DFT results

[rev-vdW-DF2] amorphous SiO2 surface with 4.1 OH groups per nm², band of the C-C stretch of CH2 bonded to C and Si (mixed with the C-C stretch of CH3 bonded to C; rock of CH3 bonded to C; one mode per cell) at the reacting site before the step O-H* + O-Si(nPr)Cl2* → (O)2Si(nPr)Cl* + HCl (earlier: Si(nPr)Cl3 binds at O-H and loses Cl as HCl), cell area 1.5 nm² (remark: not checked against measurements; one small patch, and a learned potential made the glass): out-of-plane IR intensity per cell = 0.1 km/mol